{"formula": "Cu", "sg": "Fm-3m", "case": "cleavage through a sheet of Al on Cu sites in the (111) plane, 18.09 Al per nm² or 1 per primitive cell of the plane, neutral cell, cut between atomic planes 2.06 Å apart", "xc": "PBEsol on rescaled r2SCAN geometries", "remark": "not checked against measurements", "W_sep(with Al) − W_sep(pure) per Al atom for rigid cleavage [eV]": -0.21, "peak cohesive stress in unrelaxed cleavage, approximated by the stress at r2SCAN's peak-stress opening [GPa]": 20.5, "relative shift of the maximum traction from the pure-crystal value, estimated at the opening of maximum traction in r2SCAN [%]": -13.6}